2H-barium nickelate by PBEsol+U → mean electronic relative permittivity 6.107, long-wavelength refractive index (mean over directions) 2.471
BeZn2Te3 (#9) by r²SCAN → mean electronic relative permittivity 7.535, long-wavelength refractive index (mean over directions) 2.745
Na2HgSe2 (I4/mmm), +1.6% biaxial strain in the (001) plane, other dimensions held by PBEsol → mean electronic relative permittivity 4.555, long-wavelength refractive index (mean over directions) 2.134
CsAuBr6 (#148) by PBEsol (remark: doubtful) → mean electronic relative permittivity 9.044, long-wavelength refractive index (mean over directions) 3.007
LaLuNb2S8 (#82) by r2SCAN+D3(BJ)-ATM (remark: doubtful) → mean electronic relative permittivity 8.306, long-wavelength refractive index (mean over directions) 2.882
BaAl2O4 (barium aluminate) (#40) by r2SCAN+D4 → mean electronic relative permittivity 2.876, long-wavelength refractive index (mean over directions) 1.696; vs experiment: BaAl2O4 (P63): refractive index 1.683 (at 589 nm)
Mg3ZnCl8 (#5) by PBEsol → mean electronic relative permittivity 2.480, long-wavelength refractive index (mean over directions) 1.575
Cs2GeF2Cl4 (I4/mmm) by r²SCAN → mean electronic relative permittivity 2.446, long-wavelength refractive index (mean over directions) 1.564
Li2SiSe2S (#9) by PBEsol → mean electronic relative permittivity 5.005, long-wavelength refractive index (mean over directions) 2.237
Mg2GaSbN4 (#31) by r2SCAN+D3(BJ) → mean electronic relative permittivity 5.144, long-wavelength refractive index (mean over directions) 2.268
KHgBiBr3Cl3 (#1) by SOGGA → mean electronic relative permittivity 3.618, long-wavelength refractive index (mean over directions) 1.902
cubic Hf3N4 (I-43d), +1.5% uniaxial strain along [110] by PBEsol (remark: doubtful) → mean electronic relative permittivity 11.63, long-wavelength refractive index (mean over directions) 3.411
Ga2STe2 (#9) by PBEsol (remark: doubtful) → mean electronic relative permittivity 9.066, long-wavelength refractive index (mean over directions) 3.011
Br4I3Cl (Imm2) by r2SCAN+D3(BJ) (remark: doubtful: it relaxed to a cell whose proportions differ from the given one's by over 8%) → mean electronic relative permittivity 6.687, long-wavelength refractive index (mean over directions) 2.586
RbKAuBi (#11) by r2SCAN+D4 (remark: doubtful) → mean electronic relative permittivity 7.608, long-wavelength refractive index (mean over directions) 2.758
MgCd2Zn2Se5 (#160) by PBEsol (remark: doubtful) → mean electronic relative permittivity 6.957, mean lattice thermal conductivity at 300 K 4.548 W/(m K), lattice thermal conductivity across the c axis at 300 K 5.263 W/(m K), lattice thermal conductivity along the c axis at 300 K 3.117 W/(m K), mean lattice thermal conductivity at 300 K with a single isotope of each element 4.675 W/(m K), long-wavelength refractive index (mean over directions) 2.638
KNaS (#129) by r²SCAN → mean electronic relative permittivity 3.244, long-wavelength refractive index (mean over directions) 1.801, birefringence (extraordinary less ordinary index) 0.006
Al2BPAs2 (#156) by HLE16 (remark: doubtful) → mean electronic relative permittivity 8.727, long-wavelength refractive index (mean over directions) 2.954
BaSrBi2B2S8 (Cm) by PBEsol → mean electronic relative permittivity 7.661, long-wavelength refractive index (mean over directions) 2.768
BeCdSe2 (#5) by r²SCAN → mean electronic relative permittivity 6.138, long-wavelength refractive index (mean over directions) 2.478
Fr2CsHF2 (C2/m) by r²SCAN → mean electronic relative permittivity 2.601, long-wavelength refractive index (mean over directions) 1.613
LaLuV2O8 (#119) by PBEsol → mean electronic relative permittivity 4.396, mean lattice thermal conductivity at 300 K 3.861 W/(m K), lattice thermal conductivity across the c axis at 300 K 3.638 W/(m K), lattice thermal conductivity along the c axis at 300 K 4.309 W/(m K), mean lattice thermal conductivity at 300 K with a single isotope of each element 3.864 W/(m K), long-wavelength refractive index (mean over directions) 2.097
Cs5AuS2Se (P4/mmm) by HLE16 → mean electronic relative permittivity 2.673, long-wavelength refractive index (mean over directions) 1.635
NaPtPO4 (#140) by EV93 → mean electronic relative permittivity 3.164, long-wavelength refractive index (mean over directions) 1.779, birefringence (extraordinary less ordinary index) 0.561
CsLi2Cl2I (P21/m) by r²SCAN → mean electronic relative permittivity 2.568, long-wavelength refractive index (mean over directions) 1.603
Be5CdTe6 (P31m) by PBEsol → mean electronic relative permittivity 7.785, long-wavelength refractive index (mean over directions) 2.790, birefringence (extraordinary less ordinary index) 0.023
Ba6ZrSe8 (#225) by r²SCAN → mean electronic relative permittivity 4.841, long-wavelength refractive index (mean over directions) 2.200, birefringence (extraordinary less ordinary index) 0.000
In4Bi3SbS12 (#6) by PBEsol → mean electronic relative permittivity 10.47, long-wavelength refractive index (mean over directions) 3.236
Cu2GaBTe4 (#82) by r²SCAN (remark: doubtful) → mean electronic relative permittivity 11.33, long-wavelength refractive index (mean over directions) 3.366
Cd4MgTe5 (I-4m2) by PBEsol (remark: doubtful) → mean electronic relative permittivity 8.077, long-wavelength refractive index (mean over directions) 2.842
Na2Sn2O5 (#12) by r2SCAN+D3(BJ)-ATM → mean electronic relative permittivity 3.154, long-wavelength refractive index (mean over directions) 1.776
Na2AuPO4 (#121), lattice parameters set to Na2AgPO4 values by r2SCAN+D3(BJ)-ATM → mean electronic relative permittivity 3.400, long-wavelength refractive index (mean over directions) 1.844